| compound | symmetry | method | absolute value of the spin moment μ$_{S}$ at the Np site (SOC included) [μB] |
|---|---|---|---|
| Cs2BaNp2O7 | I4/mmm | r2SCAN+U | 1.63 |